Simulation summary

We ran DFT-LDA on Fe3Ni3O8 (Imm2, No. 44) (-1.6% uniaxial strain parallel to [001]) (remark: doubtful) and found that its net magnetization is 0.43 μ_B/atom.
When a two-dimensional crystal of Hf2VSe6 (under an in-plane biaxial strain of -2.4%) is calculated with WC, the net magnetization is 0.13 μ_B/atom.
When Sr5Fe2V3O14 (P-3m1) is calculated with r2SCAN meta-GGA, the net magnetization is 0.36 μ_B/atom.
When Ni2H (R-3m, No. 166) (spin-polarized, FM) is calculated with r2SCAN meta-GGA, the net magnetization is 0.25 μ_B/atom.
When BaVSe3 (P6_3/mmc, No. 194) (magnetic moments reversed on every other (0001) plane) is calculated with WC, the net magnetization is 0.00 μ_B/atom.
When LiMnPO4 (R-3) is calculated with PBE+U (remark: not the ground state), the net magnetization is 0.71 μ_B/atom.
We ran DFT (PBE) on TaTiCo6Al4 (Pmm2, No. 25) and found that its net magnetization is 0.25 μ_B/atom.
When Cr4AlSnC2 (P-6m2, No. 187) is calculated with revTPSS, the net magnetization is 0.14 μ_B/atom.
We ran PBE+D3 on NaAgCuF4 (Pc, No. 7) (applied [010]–[001] shear of +6.75%) and found that its net magnetization is 0.14 μ_B/atom.
When Cr3Ge (Pm-3n) (on the lattice of Cr3Si) is calculated with DFT (PBEsol), the net magnetization is 0.00 μ_B/atom.
When IrCo2 (P3m1, No. 156) is calculated with DFT (PBEsol), the net magnetization is 0.00 μ_B/atom.
We ran r2SCAN meta-GGA on beta-Fe2PO5 (I4_1/amd, No. 141) (uniaxially strained by +1% along [110], zero transverse strain) and found that its net magnetization is 0.00 μ_B/atom.